First-principles data

* free-standing graphene sheet with one Ar atom on it and a V6 pore (one missing hexagon) whose 6 edge atoms are replaced by O, permeation TS: r²SCAN+rVV10 harmonic wavenumber ν̃ of the highest-frequency guest mode (rigid membrane) 179 cm^-1, ω_harm of the guest (2nd highest mode, fixed sheet) 165 cm^-1
* wurtzite-type AlN with yttrium substituted on 16.7% of the cation sites, (0001) film, 0% biaxial strain, Al₄₀Y₈N₄₈ SQS cell, homogeneous polarization switching via the h-BN-like structure: DFT-r2SCAN ½ΔP on switching, c-axis component 120.1 μC cm⁻²
* 4H-SiC, Ru at the C position, 4H polytype, quasi-cubic C site, charge q = 0, defect density 1 × 10²⁰ cm⁻³: r²SCAN + T-matrix and Boltzmann transport (remark: this method missed its lab check) avg. phonon-defect relaxation rate 1/τ_def (f = 2 THz) 4.8 ns⁻¹, avg. phonon-defect relaxation rate 1/τ_def (f = 3 THz) 150 ns⁻¹, avg. phonon-defect relaxation rate 1/τ_def (f = 4 THz) 72 ns⁻¹, avg. phonon-defect relaxation rate 1/τ_def (f = 6 THz) 37 ns⁻¹, avg. phonon-defect relaxation rate 1/τ_def (f = 8 THz) 120 ns⁻¹, avg. phonon-defect relaxation rate 1/τ_def (f = 12 THz) 120 ns⁻¹
* gas-phase dissociation AuMe(NH3) → Au(NH3) + CH3: ωB97M-V//ωB97X-D3(BJ) (remark: not checked against measurements) BDE at 0 K 3.32 eV
* Al₂O₃(0001) (α phase, clean surface), ordered monolayer of the alcohol C8H18O (R-OH → RO* + H*, R = octyl, H* on a surface anion), surface density 3.41 molecules per nm², 2 in each cell: rev-vdW-DF2 (remark: this kind of calculation missed its lab check; such tilts were far too large; protons moved, so the layer isn't quite the equation's product; a surface atom has sunk, which raises the work function, and another form may be as low) average tail tilt angle from the surface normal 54.5 degrees
* elementary step MoF* → Mo* + F* on Mo(110) in the presence of 8.9 preadsorbed C* per nm², lateral cell area: 1.12 nm²: harmonic transition-state theory on RPBE//rev-vdW-DF2 (remark: the surface itself rearranges; the layer rearranges into a lower form than its reference; the layer has a lower arrangement that the search missed; the barrier may be too high, as the path starts above the reactants' lowest state; the layer rearranges into a higher form than its reference, and a lower one may exist; may include a further rebuilding of the surface; the barrier may be too low, as DFT didn't follow the whole path) log10(k_rev/s⁻¹) at 300 °C, per site at unit coverages 0.9
* MoP (No. 187), r2SCAN-relaxed structure: PBEsol + Boltzmann transport with a constant mean free path (remark: the same calculation in r2SCAN missed its lab check; the mean Hall coefficient's sign depends on the scattering that is assumed) ordinary low-field Hall coefficient RH for B ∥ a at 295 K (negative for electrons) 1.66 ×10⁻¹⁰ m³/C, initial slope dρ_H/dB of the ordinary Hall resistivity at 295 K for B ∥ c (negative if electron-like) -2.18 ×10⁻¹⁰ m³/C, 295 K ordinary Hall coeff. (low field, avg. over directions, − for electrons, + for holes) 0.379 ×10⁻¹⁰ m³/C
* Al₃Zr (No. 221), exactly stoichiometric: PBEsol + transition-state theory with r²SCAN vibrations (remark: the same calculation in r2SCAN missed its lab check on diffusion in compounds; a lower path may exist) -d ln D/d(1/kBT) at 300 °C, D being the net-transport (not tracer) diffusivity of Al 1.64 eV, log10 D_Al (cm²/s) at 100 °C, net transport, not tracer -24.5, log10 D_Al (cm²/s) at 300 °C, net transport, not tracer -16.7, log10 D_Al (cm²/s) at 400 °C, net transport, not tracer -14.6